When Ta2O5 (Cmmm) (at 4.5 GPa) is calculated with PBEsol, the calculated bandgap is 2.14 eV. In the lab, Ta2O5 (phase not stated) shows a band gap of 4.0 eV (n-type).
When hexagonal YFI$_{2}$ (P6$_{3}$/mmc) is calculated with HSE06+D3, the calculated bandgap is 3.61 eV.
We ran BLYP on tetragonal Ag$_{2}$NiSn (P4/mmm) and found that its calculated bandgap is 0.00 eV.
We ran mBJ on ZnO (zinc oxide) and found that its calculated bandgap is 2.62 eV. Experiment gives ZnO (P63mc) a band gap of 3.3 eV (298 K).